{"compound": "C₁₂H₁₂NaO₁₂Y", "space_group": "C222₁", "method": "r²SCAN+rVV10", "hole DOS mass m_dh [mₑ]": 5.5, "effective density of states in the valence band at 300 K [per cm³]": 3.3e+20, "valence-band separation E_v1 − E_v2 [eV]": 0.27}
{"compound": "V₂IBr₃", "space_group": "C2/m", "method": "r²SCAN+U+rVV10", "hole DOS mass m_dh [mₑ]": 5.9, "effective density of states in the valence band at 300 K [per cm³]": 3.6e+20, "energy offset ΔE to the next same-spin valence band [eV]": 0.03}
{"compound": "CdMnI₄", "space_group": "C2/m", "method": "r²SCAN+U+rVV10", "hole DOS mass m_dh [mₑ]": 2.1, "effective density of states in the valence band at 300 K [per cm³]": 7.5e+19, "energy offset ΔE to the next same-spin valence band [eV]": 0.09}
{"compound": "InOBr", "space_group": "Pmmn", "method": "r²SCAN+rVV10", "hole DOS mass m_dh [mₑ]": 5.1, "effective density of states in the valence band at 300 K [per cm³]": 2.9e+20, "valence-band separation E_v1 − E_v2 [eV]": 0.00}
{"compound": "PdO₂", "space_group": "Cmce", "method": "r²SCAN+rVV10", "hole DOS mass m_dh [mₑ]": 10, "effective density of states in the valence band at 300 K [per cm³]": 8.1e+20, "valence-band separation E_v1 − E_v2 [eV]": 0.00}
{"compound": "LiZnI3", "space_group": "P-1", "method": "r²SCAN+rVV10", "hole DOS mass m_dh [mₑ]": 2.2, "effective density of states in the valence band at 300 K [per cm³]": 8e+19, "valence-band separation E_v1 − E_v2 [eV]": 0.19}
{"compound": "MnSn₂O₂Br₂", "space_group": "C2/m", "method": "r²SCAN+U+rVV10", "hole DOS mass m_dh [mₑ]": 3.0, "effective density of states in the valence band at 300 K [per cm³]": 1.3e+20, "energy offset ΔE to the next same-spin valence band [eV]": 0.13}
{"compound": "BaS2F10", "space_group": "C2/c", "method": "r²SCAN+rVV10", "hole DOS mass m_dh [mₑ]": 14, "effective density of states in the valence band at 300 K [per cm³]": 1.3e+21, "valence-band separation E_v1 − E_v2 [eV]": 0.00}
{"compound": "Tl₂(OH)Cl", "space_group": "P2₁/m", "method": "r²SCAN+rVV10", "hole DOS mass m_dh [mₑ]": 4.5, "effective density of states in the valence band at 300 K [per cm³]": 2.4e+20, "valence-band separation E_v1 − E_v2 [eV]": 0.10}
{"compound": "Mn₂HfSe₆", "space_group": "C2/m", "method": "r²SCAN+rVV10", "hole DOS mass m_dh [mₑ]": 0.59, "effective density of states in the valence band at 300 K [per cm³]": 1.1e+19, "energy offset ΔE to the next same-spin valence band [eV]": 0.06}
{"compound": "CaFeO2I", "space_group": "C2/m", "method": "r²SCAN+U", "hole DOS mass m_dh [mₑ]": 3.9, "effective density of states in the valence band at 300 K [per cm³]": 1.9e+20, "energy offset ΔE to the next same-spin valence band [eV]": 0.07}
{"compound": "BaGa₂Cl₈", "space_group": "P2/c", "method": "r²SCAN+rVV10", "hole DOS mass m_dh [mₑ]": 6.5, "effective density of states in the valence band at 300 K [per cm³]": 4.2e+20, "valence-band separation E_v1 − E_v2 [eV]": 0.00}